DFT results

Formula  Case  Method  Lowest Sn–OH Wiberg bond index  Highest Wiberg bond index (WBI) between Sn and a hydroxide ligand  Wiberg bond order between Sn and coordinated water
Sn(OH)₅(H₂O)⁻ (aq)  S = 0 state in an octahedral environment  ωB97M-V/SMD//B3LYP-D4 with no outer waters  0.54  0.56  0.21